First-principles data

iron chloride FeCl2 (space group Fm-3m) by PET-OMat-S (machine-learned potential) (remark: not the ground state; doubtful: it includes the strain energy of another functional's geometry) → structural energy difference relative to the R-3m form 365.5 meV/atom
titanium zirconium oxide TiZrO4 (space group Cmmm) by r2SCAN (remark: doubtful: it includes the strain energy of another functional's geometry) → structural energy difference relative to the R-3m form -119.5 meV/atom